Calculated properties

When Cr4Ru [I4/m] (-1% biaxial strain in the (001) plane) is calculated with MS-PBEl, the density of states within about 0.2 eV of the Fermi level is 1.038 states/eV per atom, the energy relative to the unstrained cell is 3.701 meV/atom and the mean in-plane stress, positive in tension is -5.630 GPa.
We ran DFT (PBEsol) on Ag2ZnPbTe4 [I-42m] (at 4 GPa) and found that its density of states within about 0.2 eV of the Fermi level is 0.294 states/eV per atom.
When orthorhombic AlBa2Cd2GaZn4 [Amm2] is calculated with hybrid DFT (HSE06), the density of states within about 0.2 eV of the Fermi level is 0.379 states/eV per atom.
We ran TPSS on orthorhombic MoO5W [Amm2] and found that its density of states within about 0.2 eV of the Fermi level is 0.315 states/eV per atom.
When monoclinic NbRh [P21/m] is calculated with optB86b-vdW, the density of states within about 0.2 eV of the Fermi level is 0.835 states/eV per atom and the mean Fermi velocity is 4.205 10⁵ m/s.
We ran HISS on orthorhombic NiSiZr [Imma] and found that its density of states within about 0.2 eV of the Fermi level is 0.455 states/eV per atom.
When rhombohedral AuCaZn2 [R3m] is calculated with DFT (r2SCAN), the density of states within about 0.2 eV of the Fermi level is 0.447 states/eV per atom, the mean Fermi velocity is 7.449 10⁵ m/s, the Drude plasma energy (mean over directions) is 6.400 eV, the Drude plasma energy (in the basal plane) is 7.198 eV, the Drude plasma energy (along c) is 4.391 eV and the resistivity times mean free path, ρλ (mean over directions) is 11.07 10⁻¹⁶ Ω m².
When cubic InLiRh2 [Fm-3m] is calculated with r2SCAN+SOC, the density of states within about 0.2 eV of the Fermi level is 0.670 states/eV per atom and the mean Fermi velocity is 5.388 10⁵ m/s.
We ran SCAN+rVV10 on tetragonal As2LaPt2 [I4/mmm] and found that its density of states within about 0.2 eV of the Fermi level is 0.453 states/eV per atom.
When cubic FeMn3 [Pm-3m] is calculated with mBEEF, the density of states within about 0.2 eV of the Fermi level is 1.348 states/eV per atom and the mean Fermi velocity is 3.289 10⁵ m/s.
When tetragonal Rh2SnY [I4/mmm] is calculated with r2SCAN+D3(BJ), the density of states within about 0.2 eV of the Fermi level is 0.356 states/eV per atom and the mean Fermi velocity is 5.920 10⁵ m/s.
We ran DFT-LDA on cubic CoHfRuSc [F-43m] and found that its density of states within about 0.2 eV of the Fermi level is 0.437 states/eV per atom and its mean Fermi velocity is 4.029 10⁵ m/s.
We ran DFT-LDA on AlBAsSb [Pmm2] and found that its density of states within about 0.2 eV of the Fermi level is 0.045 states/eV per atom.
When NiCoO2 [R-3m] (+3.6% biaxial strain in the (0001) plane, other dimensions held) is calculated with r2SCAN-L, the density of states within about 0.2 eV of the Fermi level is 0.326 states/eV per atom, the mean Fermi velocity is 2.750 10⁵ m/s, the energy relative to the unstrained cell is 27.42 meV/atom and the mean in-plane stress, positive in tension is 12.37 GPa.
We ran SCAN on hexagonal InNi2Zr [P63/mmc] and found that its density of states within about 0.2 eV of the Fermi level is 0.594 states/eV per atom.
When trigonal NbPt2S2Se4 [P3m1] is calculated with vdW-DF2, the density of states within about 0.2 eV of the Fermi level is 0.324 states/eV per atom.